Computed values

PET-OMat-S (machine-learned potential) gives manganous sulfide (MnS) (P42/mnm, No. 136) (keeping the CdS lattice) a Hill shear modulus of 16.19 GPa, a Young's modulus (Voigt–Reuss–Hill average) of 41.82 GPa, an elastic stiffness c11 of 52.10 GPa, an elastic stiffness c12 of 20.23 GPa, an elastic stiffness c13 of 23.23 GPa and an elastic stiffness c33 of 66.21 GPa.
DFT-LDA predicts that Co6Pd2SiGe3 (P3m1, No. 156) has a net magnetization of 0.00 μ_B/atom.
PET-MAD-S 1.6 (machine-learned potential) gives MgBeZn4S6 (Cm, No. 8) a K0 of 75 GPa.
r²SCAN+rVV10 predicts that Ge2BiNbO6 (R3, No. 146) has an E_f of -1.75 eV per atom.
DFT-LDA predicts that RuInSe4 (P21/c, No. 14) (remark: doubtful: it includes the strain energy of another functional's geometry) has an E_f of -0.31 eV per atom.
rev-vdW-DF2 predicts that In2B4PSb5 (P3m1) (-1.5% biaxial strain in the (0001) plane) (remark: doubtful) has an energy difference ΔE with respect to the unstrained lattice of 1.993 meV/atom.
GGA-PBEsol gives lithium aluminum ditelluride (LiAlTe2) (I-42d, No. 122) (keeping the LiGaTe2 lattice) a lowest zone-centre optic mode frequency (negative when imaginary) of 44.84 cm⁻¹, a mean electronic dielectric constant ε∞ of 6.319, a mean long-wavelength refractive index of 2.514 and a Δn (ne − no) of 0.067.
PBEsol+D3(BJ) gives C14H10N4Te4 (P-1, No. 2) (at a pressure of 1 GPa) a density of states within about 0.4 eV of the Fermi energy of 0.127 states/eV per atom.
rev-vdW-DF2 gives vanadium(IV) fluoride (VF4) (P21/c, No. 14) (ferromagnetic order) a net magnetization of 0.20 μ_B/atom.
r²SCAN gives Ta4Ag (I4/m, No. 87) a volume of 18.0 Å^3/atom.
GGA-PBEsol gives CaNbVO6 (Cm, No. 8) (sheared by +3% between the [010] and [100] axes) a 50th-percentile optical transition energy of 6.107 eV, an energy difference ΔE with respect to the unstrained lattice of 1.764 meV/atom and a shear stress of 1.500 GPa.
HSE gives Co2NiAl (P4/mmm, No. 123) (remark: doubtful: it relaxed to a cell whose proportions differ from the given one's by over 8%) a calculated band-gap energy of 0.00 eV.